Calculations on ordered Sn0.5Ge0.25Si0.25 [Pmm2] (-2% biaxial strain in the (001) plane) with PET-OMat-S (machine-learned potential) yield a V/N of 28.3 Å³/atom. Calculations on Hf2Si2SeS [P4mm] (+1% uniaxial strain along [001]) with MACE-MPA-0 (machine-learned potential) yield a V/N of 17.4 Å³/atom.